Computed values

compound; space group; functional; remark; result
Mn2Al5; C2/m; r2SCAN meta-GGA; -; elastic tensor component C46 5.3 GPa
C12H9ClN2O4; P-1; r2SCAN+rVV10; -; "elastic tensor component C45 -1.0 GPa; elastic tensor component C46 -2.2 GPa; elastic tensor component C56 -1.8 GPa"
TaNi2Se2S; P2_1/m; r2SCAN+rVV10; -; "elastic tensor component C11 42.4 GPa; elastic tensor component C12 30.3 GPa; elastic tensor component C13 33.3 GPa; elastic tensor component C22 135 GPa; elastic tensor component C23 45.0 GPa; elastic tensor component C33 116 GPa"
C12H14AgN3O3S; Pc; r2SCAN+rVV10; -; elastic tensor component C46 3.1 GPa
DyVB4; Pbam; r2SCAN meta-GGA; -; "elastic tensor component C44 226 GPa; elastic tensor component C55 222 GPa; elastic tensor component C66 231 GPa"
SmOs2B2; Fddd; r2SCAN meta-GGA; -; "elastic tensor component C11 297 GPa; elastic tensor component C12 158 GPa; elastic tensor component C13 199 GPa; elastic tensor component C22 369 GPa; elastic tensor component C23 119 GPa; elastic tensor component C33 274 GPa"
SrPt3Al5; Cmcm; r2SCAN meta-GGA; -; "elastic tensor component C44 28.8 GPa; elastic tensor component C55 45.1 GPa; elastic tensor component C66 54.6 GPa"
BaSrCa2Pd; P4/mmm; r2SCAN meta-GGA; -; "elastic tensor component C11 37.2 GPa; elastic tensor component C12 15.1 GPa; elastic tensor component C13 13.8 GPa; elastic tensor component C33 39.4 GPa; elastic tensor component C44 10.8 GPa; elastic tensor component C66 12.7 GPa"
SrMg2MnSe4; Cmcm; r2SCAN meta-GGA; elastically unstable; "elastic tensor component C11 105 GPa; elastic tensor component C12 34.4 GPa; elastic tensor component C13 35.2 GPa; elastic tensor component C22 96.6 GPa; elastic tensor component C23 28.0 GPa; elastic tensor component C33 69.9 GPa"
V4CrGa; C2/m; r2SCAN meta-GGA; -; elastic tensor component C46 -5.6 GPa
C15H14CoN2O4; P-1; r2SCAN+rVV10; -; "elastic tensor component C24 -4.5 GPa; elastic tensor component C25 -3.4 GPa; elastic tensor component C26 1.2 GPa; elastic tensor component C34 -10.6 GPa; elastic tensor component C35 37.4 GPa; elastic tensor component C36 -7.7 GPa"
La4Pd10In21; C2/m; r2SCAN meta-GGA; -; "elastic tensor component C44 49.0 GPa; elastic tensor component C55 37.7 GPa; elastic tensor component C66 41.9 GPa; elastic tensor component C15 6.8 GPa; elastic tensor component C25 -6.6 GPa; elastic tensor component C35 -1.5 GPa"
SrMg2Ga6; Immm; r2SCAN meta-GGA; -; "elastic tensor component C44 36.4 GPa; elastic tensor component C55 24.8 GPa; elastic tensor component C66 38.1 GPa"
Sr4PdPt3; Pmm2; r2SCAN meta-GGA; -; "elastic tensor component C44 31.7 GPa; elastic tensor component C55 24.5 GPa; elastic tensor component C66 28.1 GPa"
C9H14N3O10S3Sm; P-1; r2SCAN+rVV10; -; "elastic tensor component C24 7.9 GPa; elastic tensor component C25 2.8 GPa; elastic tensor component C26 9.4 GPa; elastic tensor component C34 -4.1 GPa; elastic tensor component C35 -3.9 GPa; elastic tensor component C36 5.0 GPa"
CsSiTe3; Cc; r2SCAN+rVV10; -; "elastic tensor component C44 7.9 GPa; elastic tensor component C55 3.8 GPa; elastic tensor component C66 10.5 GPa; elastic tensor component C15 0.2 GPa; elastic tensor component C25 -0.3 GPa; elastic tensor component C35 -3.8 GPa"